formula, space group, system, theory, remark, result
Si-I, -, "pair made of an iron interstitial and zinc at a substitutional site, charge -1, spin 3/2, about C3v symmetry, nucleus: Si with 4 Si at 2.35 to 2.39 Å and 1 Fe at 2.80 Å, 2.8 Å from the atom with the most spin, mean of 3 alike", DD-PBE0 on HSE06 geometries, -, integrated spin magnetization in the atom's Voronoi volume -0.018 electrons
4H-SiC, -, "pair made of an oxygen interstitial and substitutional nitrogen on the carbon site, 4H polytype, charge 0, spin 1/2, on the quasi-cubic site of C, about Cs symmetry, nucleus: Si with 4 C at 1.88 to 1.89 Å, 2.71 Å from the atom with the most spin, mean of 2 alike", r2SCAN on HSE06 geometries, this charge is never the stable one, integrated spin magnetization in the atom's Voronoi volume 0.042 electrons
monoclinic HfO₂, P2₁/c, "pair made of a fluorine interstitial and substitutional carbon on the oxygen site, charge 0, spin 1/2, on the O site with 3 Hf at a mean 2.08 Å, about C1 symmetry, nucleus: Hf with 7 O at 2.04 to 2.22 Å, 3.29 Å from the atom with the most spin", PBEsol on HSE06 geometries, "a lower, rearranged state exists", integrated spin magnetization in the atom's Voronoi volume 0.014 electrons
zinc-blende SiGe, F4̄3m, "silicon self-interstitial, an ordered alloy, charge +1, spin 1/2, about C1 symmetry, nucleus: Ge with 5 Si at 2.39 to 2.76 Å and 2 Ge at 2.49 to 2.77 Å, part of the defect, 2.39 Å from the atom with the most spin", HSE, this charge is never the stable one; sensitive to the k-mesh, integrated spin magnetization in the atom's Voronoi volume 0.065 electrons; p-orbital spin population in the atom's PAW sphere 0.044 electrons; integrated d spin density inside the atomic PAW sphere 0.005 electrons
β-Si₃N₄, P6₃/m, "substitutional iron on the silicon site, charge 0, spin 2, about Cs symmetry, nucleus: Si with 4 N at 1.73 to 1.74 Å, 3.02 Å from the atom with the most spin", PBEsol on HSE06 geometries, the ground state is unsure, integrated spin magnetization in the atom's Voronoi volume 0.011 electrons
alpha-quartz SiO2, P3221, "Y on Si's site, charge +1, spin 1, about C1 symmetry, nucleus: Y with 7 O at 1.99 to 2.74 Å, part of the defect, 3.24 Å from the atom with the most spin", PBEsol on HSE06 geometries, "a lower, rearranged state exists", integrated spin magnetization in the atom's Voronoi volume -0.009 electrons